Computed values

HSE06 predicts that S(As) (site 3 of 5) in In2Al4PAs5 (Cm) (1-in-15 replacement) has a calculated widest band gap in the vicinity of the Fermi level of 1.815 eV and a calculated gap between the highest occupied and lowest unoccupied levels of 0.000 eV.